DFT results

Q: What does PBEsol give for orthorhombic IrAgPtNiAl4 (Pmmm)?
A: The E_form is -0.6 eV atom⁻¹.

Task: estimate the LDA result for rhombohedral CsNa2P (R3m) (remark: doubtful: it includes the strain energy of another functional's geometry).
Answer: E_form -0.3 eV atom⁻¹

Q: What does r²SCAN give for cubic Nb3Ru (Pm-3n)?
A: The E_form is -0.3 eV atom⁻¹.

Q: What does AM05 give for tetragonal MgZn2S3 (I-4m2) (remark: doubtful: it includes the strain energy of another functional's geometry)?
A: The E_form is -0.9 eV atom⁻¹.

Task: estimate the r2SCAN+D3(BJ) result for trigonal ordered W0.5Mo0.5S1.25Te0.75 (P3m1).
Answer: E_form -0.7 eV atom⁻¹

Task: estimate the r2SCAN+rVV10 result for monoclinic Sn2H2Cl4 (P2_1/c).
Answer: E_form -0.7 eV atom⁻¹

Q: What does HSE06 give for Ca4Ir2Ni2AlGa (C2) (remark: doubtful: it includes the strain energy of another functional's geometry)?
A: The E_form is -0.5 eV atom⁻¹.

Q: What does HSE06 give for trigonal BaIrSiO6 (P312) (remark: doubtful: it includes the strain energy of another functional's geometry)?
A: The E_form is -1.9 eV atom⁻¹.

Q: What does PBEsol give for B7AlAs2Sb6 (Pm)?
A: The E_form is 0.4 eV atom⁻¹.

Q: What does HSE06 give for monoclinic Ni3GeSe4 (Pc) (remark: doubtful: it includes the strain energy of another functional's geometry)?
A: The E_form is -0.2 eV atom⁻¹.

Task: estimate the PBEsol result for MoRuAl (P-6m2).
Answer: E_form -0.1 eV atom⁻¹

Q: What does HSE06 give for cubic ordered Hf0.25Zr0.75CoNiIn (P-43m) (remark: doubtful: it includes the strain energy of another functional's geometry)?
A: The E_form is -0.5 eV atom⁻¹.

Q: What does PBEsol give for orthorhombic Ba2InP2 (Cmc2_1)?
A: The E_form is -0.8 eV atom⁻¹.

Task: estimate the r²SCAN result for trigonal Cu3Ni2 (P-3m1).
Answer: E_form 0.3 eV atom⁻¹

Q: What does PET-OMat-S (machine-learned potential) give for GeSi7 (R-3m)?
A: The E_form is 0.0 eV atom⁻¹.

Task: estimate the r²SCAN result for C8H7SbO2 (P21) (remark: doubtful: it includes the strain energy of another functional's geometry).
Answer: E_form -0.1 eV atom⁻¹

Q: What does LDA give for triclinic WSeTe (P1) (remark: doubtful: it includes the strain energy of another functional's geometry)?
A: The E_form is -0.2 eV atom⁻¹.

Q: What does r²SCAN give for AgNbWO6 (P-421m)?
A: The E_form is -2.2 eV atom⁻¹.

Q: What does SCAN give for monoclinic AuAgS4 (P2/c) (remark: doubtful: it includes the strain energy of another functional's geometry)?
A: The E_form is -0.1 eV atom⁻¹.

Q: What does r²SCAN give for La3Ru2NiSn3 (P-62m)?
A: The E_form is -0.6 eV atom⁻¹.

Task: estimate the rev-vdW-DF2 result for tetragonal RuPt4Zn (P4/mmm) (remark: doubtful: it includes the strain energy of another functional's geometry).
Answer: E_form -0.2 eV atom⁻¹

Q: What does r²SCAN give for tetragonal Hf2Co2Pt (P4/mbm)?
A: The E_form is -0.6 eV atom⁻¹.

Task: estimate the RPA@r2SCAN result for hexagonal V2CSb (P6_3/mmc).
Answer: E_form -0.4 eV atom⁻¹

Task: estimate the LDA result for monoclinic Ta6CuC3S6 (C2/m) (remark: doubtful: it includes the strain energy of another functional's geometry).
Answer: E_form -1.0 eV atom⁻¹

Q: What does rVV10 give for monoclinic C4Te6 (P2_1/c)?
A: The E_form is 0.8 eV atom⁻¹.

Q: What does PBEsol give for monoclinic CsAgS3 (C2/c)?
A: The E_form is -0.5 eV atom⁻¹.

Task: estimate the PBEsol result for Rh4CoNiZn6 (I4/mmm).
Answer: E_form -0.3 eV atom⁻¹

Task: estimate the LAK result for TiIr2Al (Fm-3m).
Answer: E_form -1.0 eV atom⁻¹

Q: What does rSCAN give for trigonal Mg2In2S3Te2 (P-3m1) (remark: doubtful: it includes the strain energy of another functional's geometry)?
A: The E_form is -1.0 eV atom⁻¹.

Q: What does LAK give for SrMgCr2O8 (I-4m2)?
A: The E_form is -2.3 eV atom⁻¹.

Task: estimate the r²SCAN result for Ti2Fe2Ir2AlGa (P-4m2).
Answer: E_form -0.7 eV atom⁻¹

Q: What does PBEsol give for monoclinic potassium fluoroselenite (KSeO2F) (P2_1/m)?
A: The E_form is -1.6 eV atom⁻¹.